Calculated properties

monoclinic CuAl (C2/m, no. 12), aluminum interstitial, angle between the a and c axes of 125°
functional: RPBE
remark: the same calculation in r2SCAN missed its lab check on diffusion in compounds; its lowest form is Al on Cu's site plus Cu interstitial
migration barrier (along b): 0.72 eV
activation energy of diffusion, formation plus migration (along b, stoichiometric crystal at 300 °C): 1.54 eV
migration barrier counted from the lowest metastable state on its path (along b): 0.20 eV
migration barrier (along c): 1.01 eV
activation energy of diffusion, formation plus migration (along c, stoichiometric crystal at 300 °C): 1.83 eV
migration barrier counted from the lowest metastable state on its path (along c): 0.49 eV

electron-impact ion-pair formation from gas-phase Ti(OH) giving Ti⁺ + OH⁻
functional: CCSD(T)//ωB97X-D3(BJ)
remark: not checked against measurements; a ground state's spin is unsure
thermochemical threshold energy at 0 K: 9.67 eV